Calculated properties

Calculations on the reaction ZrCpCl3(g) + 7/6 Si3H8(g) → ZrSi2(s) + CpH(g) + 3/2 SiCl2(g) + 25/6 H2(g) with r2SCAN+rVV10//rev-vdW-DF2 (remark: this method missed its lab check, putting depositions too far uphill) yield a ΔE_elec of reaction of 3.49 eV, a free energy of reaction, ΔGr, at 200 °C and a partial pressure of 1 bar for each gas of 0.88 eV, a free energy of reaction, ΔGr, at 300 °C and a partial pressure of 1 bar for each gas of 0.39 eV and a free energy of reaction, ΔGr, at 400 °C and a partial pressure of 1 bar for each gas of -0.11 eV.

With PBEsol on r2SCAN geometries, we obtain for Pt diffusion via vacancies in niobium diboride (space group P6/mmm) (on Nb's site, paired with a vacancy of Nb) (remark: the same calculation in r2SCAN missed its lab check) a Q at fixed vacancy concentration of 4.76 eV.

Calculations on a defect pair of a S dopant on an O site and the H interstitial in monoclinic hafnium dioxide (on the O site with 3 Hf neighbours at a mean 2.08 Å, net spin 0 μB at charge +3 and 1 μB at charge +2) with HSE06 (remark: it has rearranged away from the named sites; one charge is never the lowest (negative U); such values missed their lab check) yield a 0 K emission peak width (FWHM) for capture of a CBM electron by the +3 charge state of 0.59 eV.

With G0W0@ωB97X-D3(BJ)//ωB97X-D3(BJ), we obtain for gaseous AlBr3(CO) (name: tribromo(carbonyl)aluminium) (remark: not checked against measurements) an electron binding energy of occupied level 2, numbered downward from the highest with degenerate levels taken together of 11.2 eV, an electron binding energy of occupied level 3, numbered downward from the highest with degenerate levels taken together of 11.3 eV, an electron binding energy of occupied level 4, numbered downward from the highest with degenerate levels taken together of 12.7 eV, an electron binding energy of occupied level 5, numbered downward from the highest with degenerate levels taken together of 14.1 eV, an electron binding energy of occupied level 6, numbered downward from the highest with degenerate levels taken together of 17.9 eV and an electron binding energy of occupied level 7, numbered downward from the highest with degenerate levels taken together of 18.7 eV.

With HSE06, we obtain for an Au dopant on a Mg site in magnesium aluminum oxide spinel a minimum Au–O interatomic distance in charge state +2 of 1.90 Å, a displacement of Au from the lattice site in charge state +2 of 0.55 Å, a minimum Au–O interatomic distance in charge state +1 of 1.91 Å, a displacement of Au from the lattice site in charge state +1 of 0.46 Å, a minimum Au–O interatomic distance in charge state 0 of 1.98 Å and a displacement of Au from the lattice site in charge state 0 of 0.32 Å.

With r2SCAN+rVV10, we obtain for an isolated iron adatom on Ru(0001) at full hydrogen coverage of the fcc hollows (remark: this method missed its lab check on metal adatoms) an E_ads (vs. isolated atom, negative = bound) of -3.307 eV.

Calculations on iPrOH adsorbed on fluorinated rutile SnO2(110), with 4.7 terminal F and 4.7 bridging F per nm² (coverage 0.78 per nm², intact) with RPBE-D3//r2SCAN+rVV10 (remark: not checked against measurements; depends on the slab's thickness) yield an adsorption energy (negative if bound) of -0.54 eV.

Calculations on a free-standing Hf₀.₅Zr₀.₅O₂ slab (parent phase: tetragonal P42/nmc, orientation: (100), cation layers: 8) (indexed on a 3.6 × 3.6 × 5.2 Å cell, Hf and Zr in alternate planes, with 4 H2O taken up on each face per 37 Å² cell) with PBEsol on r2SCAN+rVV10 geometries (remark: the same calculation in r2SCAN+rVV10 missed its lab check; the bare film is only metastable; it may have no barrier to the lower form; only metastable) yield a total-energy change on adsorption per H₂O added to the pristine slab (negative if stabilizing) of -1.232 eV.

Calculations on the second activated complex formed as water breaks the Si–O bond of Si(OSiH₃)(OH)₂-OSiH₃ (a cluster mimicking SiO₂) in an aqueous medium (no further explicit waters, etchant at 1 mol/L, associative path; at this point: Si-O breaks and H transfer) with ωB97M-V/SMD//B3LYP-D4 yield a Si-O Wiberg bond order (bond to the leaving group) of 0.36, an intrinsic atomic orbital partial charge on the central silicon atom of 1.90 e and an IAO partial charge of the leaving oxygen atom of -0.97 e.

With PBEsol, we obtain for the band of the symmetric Si-C stretch of CH3 bonded to Si (one mode per cell) at the reacting site after the step O-H* + SiMe3(NMe2) → O-SiMe3* + HNMe2 on α-cristobalite SiO2(101) with 4.9 single silanols per nm² (1.6 nm² cell) (remark: such values missed their lab check in r2SCAN+rVV10; the product may have lower forms; less sure, as it couples to atoms that were held) a harmonic wavenumber of 586 cm⁻¹.

Calculations on the reaction Hf* + 4 F* + 2 HCOOH(g) → HfF2(HCOO)2(g) + 2 HF(g) at the added Hf atom (originally bonded to 6 F) on HfF4(100) with one added HfF4 unit (1.52 nm² cell) with HSE06-D3(BJ)//r2SCAN+rVV10 (remark: r2SCAN+rVV10 missed its lab check on which materials etch) yield an overall energy of reaction per atom etched of 2.03 eV.

Calculations on a bilayer of PtSSe (S-Pt-Se from the bottom) sliding from AbC AcB to AbC BaC stacking (sites lettered from the bottom, anions in capitals) with r2SCAN+rVV10 (remark: not checked against measurements) yield an energy barrier to interlayer sliding away from AbC AcB stacking of 19.49 meV per unit cell and an ideal interlayer shear strength for sliding from AbC BaC stacking of 593 MPa.

Calculations on a Zn atom (bonded to 4 O; 3.89 Å from the defect) at an O vacancy (charge 0; the missing O was bonded to 1 In, 1 Ga and 2 Zn; nearest metals Zn at 1.6 Å, Zn at 1.6 Å, In at 2.0 Å, Ga at 2.3 Å and Zn at 3.3 Å) in amorphous In-Ga-Zn oxide (In:Ga:Zn = 2:1:3) with r2SCAN (remark: not checked against measurements; a learned potential made the glass; with the core hole its sign may differ) yield an initial-state zinc 1s core-electron binding energy minus its mean value in the film without defects of -0.27 eV and a defect-induced initial-state shift in the Zn 1s binding energy of the same atom of 0.11 eV.

With ωB97M-V/SMD//B3LYP-D4, we obtain for water attack facilitated by H₂SO₄(aq) on the SiN_x model cluster Si(NH₂)₂(OH)-NHSiH₃ with rupture of the Si–N bond (3 further explicit waters, etchant at 1 mol/L, its parts already together, associative path) (remark: this method missed its lab check) a G_rel of the 4th TS (H transfer, 25 °C, zero at separated reactants) of -54.1 kJ mol⁻¹ and a ΔG of adduct intermediate IM4 with respect to the separate reactants at 25 °C of -57.5 kJ mol⁻¹.

With r2SCAN, we obtain for O on N's site with added H near the interface of Al2O3 on GaN(0001) (6.2 Å into the GaN from interface 2, the N face, (000-1), of GaN against Al2O3) (remark: one site in one model; the passivant doesn't stay bonded at the defect; not checked against measurements) a final-minus-initial energy of the passivation reaction, exchanging atoms with molecular H₂, at EF = Ev + Eg/2 of GaN of 1.31 eV.

With HSE06, we obtain for an Au dopant on a Si site in 3C-silicon carbide (in its lowest form at each charge) (remark: the spin is unsure; not checked against measurements) a formation energy relative to the unstrained crystal at -1.5% hydrostatic volume strain, defect charge 0 of 189 meV, a formation energy relative to the unstrained crystal at +1.5% hydrostatic volume strain, defect charge 0 of -184 meV, a ΔEf at -2% biaxial strain in the (001) plane, lowest-energy defect orientation, q = 0 of 322 meV, a ΔEf at +2% biaxial strain in the (001) plane, lowest-energy defect orientation, q = 0 of -336 meV, a strain-induced shift in formation energy for the lowest-energy defect orientation, uniaxial stress along [110], -1% strain, q = 0 of 85 meV and a strain-induced shift in formation energy for the lowest-energy defect orientation, uniaxial stress along [110], +1% strain, q = 0 of -89 meV.

Calculations on the recoil ejection of Cl from the surface of hydrogen-terminated silicon (110) surface (one H per topmost atom) after uptake of 4.8 HCl per square nanometer (kick along the outward normal to the Cl atom, which has 1 Cl-Si bond to the surface and is outermost, 1.25 nm² cell at 0 K) with HSE06 on r2SCAN geometries (remark: the same calculation in r2SCAN missed its lab check on differences between elements' cohesive energies) yield an energy to remove a neutral Cl atom to infinity without relaxation of 4.48 eV.

Calculations on amorphous In₂O₃ with one O atom replaced by F (at an O site originally bonded to In at 2.07 Å, In at 2.08 Å, In at 2.14 Å) with r2SCAN (remark: a learned potential made the glass; not checked against measurements; one site in one model) yield a Fermi level, counted upwards from the conduction band minimum, at which the ion takes two electrons and parts into a neutral O vacancy and a distant ion (charge +1) of 1.07 eV.

Calculations on a defect pair of a La dopant on an Y site and the Y vacancy in cubic yttrium(III) oxide (space group Ia3̄) (in the lowest form on its migration path) with HSE06 (remark: a rival form or path lies close; not checked against measurements) yield a relaxation volume for q = -3, EF at the VBM of 22.4 Å³ and a relaxation volume ΔV_rel of the -3 charge state, Fermi energy at the conduction band edge of 8.5 Å³.

Calculations on a layer of atomic F on the N-terminated ε-TaN(10-11) surface (9.5 F atoms/nm²) with RPBE on rescaled rev-vdW-DF2 geometries (remark: the same calculation in rev-vdW-DF2 missed its lab check on pure metals) yield an integral adsorption energy per F atom relative to gaseous HF − ½ H₂, negative if exothermic of -1.51 eV.

With r2SCAN+rVV10, we obtain for the reaction O-AlMeCl* + H2O2 → O-AlCl(OMe)* + H2O (oxidant's insertion; following O-H* + AlMe2Cl → O-AlMeCl* + CH4; the grafted Al is bonded to one O and two OH of the surface) on hydroxylated α-Al₂O₃(0001) surface bearing 15.3 bridging OH per nm² (1.37 nm² cell) a ΔZPE of adsorption prior to reaction of 0.08 eV and a zero-point contribution to the reaction energy, with reactants and products each at infinite separation of 0.05 eV.

With r2SCAN ΔSCF on HSE06 geometries, we obtain for an O atom (bonded to 1 H at 0.97 Å, 1 Zn at 2.15 Å and 2 In at 2.30 to 2.40 Å; bonded to the added H; 6.9 Å into the amorphous InGaZnO4 from the other interface) at an O vacancy with added 2 H (charge +2; 6.8 Å into the amorphous InGaZnO4 from the interface) in a stack of amorphous Al2O3 on amorphous InGaZnO4 (remark: atoms' shifts narrowly missed their lab check; one small model of the interface; includes a wider rearrangement of the stack; atoms move off their sites) an oxygen 1s binding energy minus its average over the interior of the amorphous InGaZnO₄ lacking the defect of 1.94 eV.

Calculations on Sc on La's site in hexagonal La2O3 (space group P-3m1) (charge -1, spin 1/2, about Cs symmetry, nucleus: La with 7 O at 2.33 to 2.77 Å, 6.73 Å from the atom with the most spin, mean of 2 alike) with HSE06 (remark: hardly checked against measurements for such a metal; the cell is far too small for this state; the orbital term is left out, and may be large; the isotropic part lacks core polarization) yield a lanthanum-139 principal hyperfine constant closest to zero of 13.3 MHz, a ¹³⁹La A-tensor principal component (intermediate in magnitude) of 13.8 MHz and a lanthanum-139 principal hyperfine constant Azz (largest in magnitude) of 14.2 MHz.

Calculations on gaseous PH2(OtBu) (name: (tert-butoxy)phosphine) with binary-encounter-Bethe (BEB) theory on G0W0 levels//ωB97X-D3(BJ) (remark: this method missed its lab check) yield a maximum total electron ionization cross section σ_max of 17.4 Å².